Calculated properties

A surface Rh atom (bonded to 9 Rh, and to Si of the adsorbate; 0.1 Å above the adsorbate-free surface's top heavy atom) beside reacted SiMeCl3 (split into CH3Cl2Si (on Rh) and Cl (on Rh)) on bare Rh(111) (coverage 1.01 per nm²) was studied in RPBE ΔSCF on r²SCAN+rVV10 geometries (remark: its lab check passed, but had no case like this; other products may be lower), where its Rh 3d5/2 binding energy (referenced to the Fermi level, calibrated to one measured line) equals 307.16 eV and its Rh 3d5/2 binding energy shift relative to the substrate peak equals -0.06 eV.